Relaxed structures from a DFT study of the aqueous cleavage of the Ta-O bond of TaO(OH)2-OTaO(OH)2 (a cluster model of Ta2O5) by water; 3 further explicit waters, hydrolysis

They can include metastable forms and fragments. Learned potentials proposed many of the starting structures.

The reactants' complex (12 H, 11 O and 2 Ta atoms, singlet), relaxed in B3LYP-D4 in a continuum of water:
25
pbc="F F F"
O -1.971 0.357 -2.672
Ta -1.786 -0.061 -0.795
O -1.489 -0.629 1.373
O -3.615 0.456 -0.292
O 0.138 -0.354 -0.858
Ta 1.941 -0.279 -0.137
O 2.67 0.888 -1.526
O 2.556 -1.926 -0.936
O 3.51 -0.012 1.014
O -2.311 -1.933 -0.976
O 1.219 1.714 0.665
O -1.237 1.763 -0.077
O 1.04 -1.009 1.539
H -0.502 -0.824 1.549
H -3.908 1.247 0.181
H 2.016 -2.456 -1.542
H 3.586 -0.101 1.974
H -2.441 -2.594 -0.282
H -1.233 0.31 -3.297
H 0.233 1.83 0.43
H 1.279 1.787 1.631
H 2.687 1.855 -1.499
H -1.857 2.304 0.432
H 1.468 -0.945 2.405
H -1.994 -1.39 1.697
